Simulation summary

CH3 adsorbed on Al-terminated θ-CuAl2(001) precovered with 2.2 Me-amd per nm², 1.83 nm² cell, Me-amd: N,N'-dimethylacetamidinate | rev-vdW-DF2 (remark: the layer has a lower arrangement that the search missed) | shortest bond from adsorbate C to surface Al: 2.02 Å | C-H bond length within the adsorbate: 1.10 Å